First-principles data

## SnSi2 (space group Fm-3m)
DFT-PBE results
remark: doubtful: it includes the strain energy of another functional's geometry
ΔE relative to P-3m1: 539.2 meV atom⁻¹

## MoRu (space group P-6m2)
PET-OMat-S (machine-learned potential) results
ΔE relative to P-3m1: -58.89 meV atom⁻¹

## ordered Si0.5Sn0.5 (space group Fm-3m)
DFT-PBEsol results
remark: doubtful
ΔE relative to P-3m1: 45.20 meV atom⁻¹